[r2SCAN+rVV10] cubic ordered InAs0.125P0.875 (F-43m, #216), temperature: 300: c-axis lattice thermal conductivity at 300 K from the Boltzmann transport equation with r2SCAN = 40.03 W/(m·K)
[r2SCAN+rVV10] orthorhombic AgHg2GaTe4 (Pmn21, #31), temperature: 300: c-axis lattice thermal conductivity at 300 K from the Boltzmann transport equation with r2SCAN = 0.47 W/(m·K)
[r2SCAN] cubic Ru2HfSi (Fm-3m, #225), temperature: 300: c-axis lattice thermal conductivity at 300 K from the Boltzmann transport equation with r2SCAN = 16.04 W/(m·K)
[r2SCAN] tetragonal ordered ZnSe0.2S0.8 (I-4, #82), temperature: 300: c-axis lattice thermal conductivity at 300 K from the Boltzmann transport equation with r2SCAN = 22.22 W/(m·K)
[r2SCAN] tetragonal Cu2BeSiS4 (I-4, #82), temperature: 300: c-axis lattice thermal conductivity at 300 K from the Boltzmann transport equation with r2SCAN = 8.51 W/(m·K)
[r2SCAN+rVV10] tetragonal Al2CO (aluminum monoxycarbide) (I-42d, #122), temperature: 300, grain: 20: c-axis lattice thermal conductivity at 300 K from the Boltzmann transport equation with r2SCAN = 51.00 W/(m·K)
[r2SCAN] tetragonal HgSbO3 (P41212, #92), temperature: 300: c-axis lattice thermal conductivity at 300 K from the Boltzmann transport equation with r2SCAN = 1.44 W/(m·K)
[r2SCAN+rVV10] CdSb2 (I4122), temperature: 300: c-axis lattice thermal conductivity at 300 K from the Boltzmann transport equation with r2SCAN = 2.52 W/(m·K)
[r2SCAN+rVV10] SnGeTe2 (R3m), temperature: 300: c-axis lattice thermal conductivity at 300 K from the Boltzmann transport equation with r2SCAN = 1.40 W/(m·K)
[r2SCAN] orthorhombic ZnGaAlO4 (Imma, #74), temperature: 300: c-axis lattice thermal conductivity at 300 K from the Boltzmann transport equation with r2SCAN = 23.49 W/(m·K)
[r2SCAN] tetragonal ZnSiN2 (zinc silicon nitride) (I-42d, #122), temperature: 300: c-axis lattice thermal conductivity at 300 K from the Boltzmann transport equation with r2SCAN = 57.72 W/(m·K)
[r2SCAN] monoclinic Al2SnO5 (Cm, #8), temperature: 300, grain: 1: c-axis lattice thermal conductivity at 300 K from the Boltzmann transport equation with r2SCAN = 18.56 W/(m·K)
[r2SCAN] monoclinic BePO2N (Cm, #8), temperature: 300: c-axis lattice thermal conductivity at 300 K from the Boltzmann transport equation with r2SCAN = 48.19 W/(m·K)
[r2SCAN] orthorhombic NdTiTaO6 (Pna21, #33), temperature: 300: c-axis lattice thermal conductivity at 300 K from the Boltzmann transport equation with r2SCAN = 6.90 W/(m·K)
[r2SCAN+rVV10] monoclinic TlBi3Te2I6 (C2, #5), temperature: 300: c-axis lattice thermal conductivity at 300 K from the Boltzmann transport equation with r2SCAN = 0.21 W/(m·K)
[r2SCAN] BaCaMgWN4 (P21/c), temperature: 300: c-axis lattice thermal conductivity at 300 K from the Boltzmann transport equation with r2SCAN = 2.90 W/(m·K)
[r2SCAN] orthorhombic ordered BeGe0.5Si0.5N2 (Pmn21, #31), temperature: 300: c-axis lattice thermal conductivity at 300 K from the Boltzmann transport equation with r2SCAN = 81.55 W/(m·K)
[r2SCAN] trigonal MgBeMo3O8 (P3m1, #156), temperature: 300: c-axis lattice thermal conductivity at 300 K from the Boltzmann transport equation with r2SCAN = 14.23 W/(m·K)
[r2SCAN] chalcopyrite copper aluminum disulfide, temperature: 300: c-axis lattice thermal conductivity at 300 K from the Boltzmann transport equation with r2SCAN = 6.90 W/(m·K)
[r2SCAN] trigonal Na2PbCd3O6 (P3112, #151), temperature: 300: c-axis lattice thermal conductivity at 300 K from the Boltzmann transport equation with r2SCAN = 2.10 W/(m·K)
[r2SCAN] K5AlO4 (Pbca), temperature: 300: c-axis lattice thermal conductivity at 300 K from the Boltzmann transport equation with r2SCAN = 0.83 W/(m·K)
[r2SCAN] ReGaSi (P4/nmm), temperature: 300: c-axis lattice thermal conductivity at 300 K from the Boltzmann transport equation with r2SCAN = 10.89 W/(m·K)
[r2SCAN] orthorhombic Zn2PtO4 (Imma, #74), temperature: 300: c-axis lattice thermal conductivity at 300 K from the Boltzmann transport equation with r2SCAN = 17.71 W/(m·K)
[r2SCAN] cubic Zn3WN4 (P-43m, #215), temperature: 300: c-axis lattice thermal conductivity at 300 K from the Boltzmann transport equation with r2SCAN = 42.04 W/(m·K)